DFT results

r2SCAN meta-GGA run on Pt3Rh3Zr2 in No. 47 finished: volume = 15.7 Å³ per atom
r²SCAN+rVV10 run on BiAg in No. 11 finished: volume = 24.0 Å³ per atom
r²SCAN+U run on MgCo5P8O28 in No. 2 finished: volume = 13.2 Å³ per atom
r2SCAN meta-GGA run on OsCs4O6 in No. 167 finished: volume = 22.5 Å³ per atom